Formula; Symmetry; Case; Functional; Volumetric strain [%]
Ru3Co2Al5; R-3m; pressure: 12 GPa; r2SCAN meta-GGA; -4.981